At the r2SCAN on HSE06 geometries level, the Li–Na complex (Li_Zn–Na_Zn) in wurtzite OZn (P63mc, #186) (charge -1, spin 1/2, about C1 symmetry, nucleus: Na with 4 O at 2.15 to 2.28 Å, part of the defect, 2.28 Å from the atom with the most spin) (remark: the isotropic part lacks core polarization) shows an isotropic ²³Na hyperfine coupling a of -8.54 MHz and an axial ²³Na hyperfine coupling b (A∥ = a + 2b) of 4.08 MHz.

According to HSE06, the Al–Na complex (Al_Si–Na_i) in alpha-quartz O2Si (charge +1, spin 1/2, about C1 symmetry, nucleus: Na with 6 O at 2.18 to 2.55 Å, part of the defect, 3.45 Å from the atom with the most spin) (remark: HSE06, which gave the structure, may spread the hole too far; the isotropic part lacks core polarization) has an isotropic ²³Na hyperfine coupling a of -0.01 MHz and an axial ²³Na hyperfine coupling b (A∥ = a + 2b) of 0.36 MHz.